First-principles data

Formula; Case; Theory; Remark; Minimum segregation energy over all sites, relative to the most stable bulk Cu site (negative if bound) [eV]
F at the Σ5 (310)[001] symmetric tilt grain boundary of Cu (fcc); solute coverage 1.24 atoms/nm²; RPBE; the same calculation in r2SCAN missed its lab check; -0.94